Calculated properties

Formula	Symmetry	Case	Theory	γ_surf [J/m²]
Fe3 Pd8(130) surface	Cmmm, orthorhombic	-	r2SCAN	1.93
Se3 Ti1(102) surface	P21/m, monoclinic	-	r²SCAN+D4	0.22
AgCd2GaS4	P2	(101) surface	r2SCAN	0.46
Mo3 Si3 Ti2(411) surface	I4/m, tetragonal	-	r2SCAN	2.46